First-principles data

1. amorphous InGaZnO4 of low density (4.75 g/cm³), O atom (bonded to 3 In and 1 Zn at 2.07 to 2.45 Å), defect-free, quenched sample 8: LAK on r2SCAN geometries (remark: such values missed their lab check; a learned potential made the glass) quadrupole coupling C_Q of ¹⁷O 2.48 MHz